According to PBEsol, Cd3AlGa2Sb3Te3 (Cm) has a bulk modulus of 46 GPa. At the rVV10 level, CdSbCl (P2_1/m) shows a bulk modulus of 20 GPa.